Simulation summary

1. K10N3Br (space group P-6m2): revPBE+D3(BJ) (remark: doubtful: it includes the strain energy of another functional's geometry) heat of formation 0.13 eV per atom
2. GeSnO3 (space group Pm-3m): DFT (PBE) heat of formation -0.98 eV per atom
3. Ir4TiNb (space group F-43m, #216): DFT (PBEsol) heat of formation -0.29 eV per atom
4. Zr3HfN4 (space group Pm-3m, #221): MACE-MPA-0 (machine-learned potential) heat of formation -1.76 eV per atom
5. Na6SbBi (space group P-6m2, #187): PET-MAD-S 1.6 (machine-learned potential) heat of formation -0.54 eV per atom
6. Mg2ZrSnO6 (space group P4/mmm): MACE-MPA-0 (machine-learned potential) heat of formation -2.10 eV per atom
7. SnSi7C8 (space group P3m1): RPBE (remark: doubtful: it includes the strain energy of another functional's geometry) heat of formation -0.05 eV per atom
8. Sb2IrCoO6 (space group P4mm): r²SCAN+rVV10 (remark: doubtful: it includes the strain energy of another functional's geometry) heat of formation -0.92 eV per atom
9. MnMgO3 ilmenite: DFT (r2SCAN) (remark: doubtful: it includes the strain energy of another functional's geometry) heat of formation -2.48 eV per atom
10. AlIn2SbAs2 (space group Imm2, #44): r²SCAN+D3(BJ)-ATM+SOC (remark: doubtful: it includes the strain energy of another functional's geometry) heat of formation -0.33 eV per atom
11. WTaTe4 (space group P-6m2, #187): SCAN (remark: doubtful: it includes the strain energy of another functional's geometry) heat of formation -0.15 eV per atom
12. TaGaC2 (space group P63mc, #186): DFT (PBEsol) heat of formation 0.28 eV per atom
13. CaV2B2O7 (space group R-3c): PBE+U heat of formation -2.81 eV per atom
14. SnHfTe4 (space group P3m1, #156): PET-OMat-S (machine-learned potential) (remark: doubtful: it includes the strain energy of another functional's geometry) heat of formation -0.46 eV per atom
15. Sn2TiSiO8 (space group Cmm2, #35): MACE-MPA-0 (machine-learned potential) heat of formation -2.34 eV per atom
16. VMo2WS8 (space group Imm2, #44): DFT (r2SCAN) (remark: doubtful: it includes the strain energy of another functional's geometry) heat of formation -0.98 eV per atom